First-principles data

According to r²SCAN, HfTiSi2O8 (Pmmm) ((010) in-plane biaxial strain of -3%) has a mean electron effective mass of 0.77 m_e.

At the PBE+D3 level, Au2PbS3 (Cc) (uniaxial strain ∥ [010]: +1%) shows a mean electron effective mass of 0.34 m_e.

According to PBE+D4, Al4TeSeS2 (R3m) has a mean electron effective mass of 0.41 m_e.

At the GGA-PBE level, W2MoO9 (Cmmm) (+3% [001] uniaxial strain, lateral dimensions fixed) (remark: doubtful: the gap is so narrow that the bands may be inverted) shows a mean electron effective mass of 0.23 m_e.

According to PBE+D3(BJ), In4Ga4SSe7 (P3m1) ((0001) in-plane biaxial strain of +1.5%) (remark: doubtful: the gap is so narrow that the bands may be inverted) has a mean electron effective mass of 0.08 m_e.

At the r²SCAN level, LiSbOSe (R3m) shows a mean electron effective mass of 0.41 m_e.

At the GGA-PBE level, ScLuF6 (P2/m) (remark: doubtful) shows a mean electron effective mass of 3.32 m_e.

According to PBE+D3(BJ), Cs2Zn3N2Te (P6/mmm) has a mean electron effective mass of 0.21 m_e.

According to GGA-PBEsol, Ga3Al2As5 (Imm2) has a mean electron effective mass of 0.06 m_e.

According to LDA+U, Pb2TiHfO6 (P4/mmm) (at 8 GPa) (remark: doubtful) has a mean electron effective mass of 0.77 m_e.

At the GGA-PBE level, NaLiNb2Se6 (R3) shows a mean electron effective mass of 0.50 m_e.

At the GGA-PBE level, GeSiO4 (C2) ((001) in-plane biaxial strain of -0.75%) shows a mean electron effective mass of 0.58 m_e.

According to WC, Ta3VS10 (Amm2) (remark: doubtful) has a mean electron effective mass of 2.40 m_e.

At the GGA-PBEsol level, GeSn2N4 (Pm) (at 2 GPa) shows a mean electron effective mass of 0.15 m_e.

According to TPSS, CdZn3O4 (Amm2) has a mean electron effective mass of 0.11 m_e.

According to rev-vdW-DF2, PbSnSSe (Amm2) (uniaxial strain ∥ [100]: +1.6%) (remark: doubtful) has a mean electron effective mass of 0.13 m_e.

At the GGA-PBE level, TiSiC2 (P6_3mc) shows a mean electron effective mass of 0.71 m_e.

According to PBE+D3(BJ), Zn2SSe (P-4m2) ((110) in-plane biaxial strain of +0.75%) has a mean electron effective mass of 0.14 m_e.

At the LAK level, NaInO2 (sodium indate) (R-3m) (uniaxial strain ∥ [11-20]: +2%) shows a mean electron effective mass of 0.30 m_e.

According to TPSS, CaSrSn2O6 (P4/mmm) (at p = 1.5 GPa) has a mean electron effective mass of 0.22 m_e.

At the LDA level, Cd2ZnS2Se (P3m1) shows a mean electron effective mass of 0.08 m_e.

At the GGA-PBEsol level, Cd6Se5Te (R3) (uniaxial strain ∥ [0001]: +3%) shows a mean electron effective mass of 0.05 m_e.

At the PBE+D3(BJ) level, AgBiCl4 (C2/m) shows a mean electron effective mass of 0.76 m_e.

According to WC, LaAgSTe (P21/c) has a mean electron effective mass of 0.36 m_e.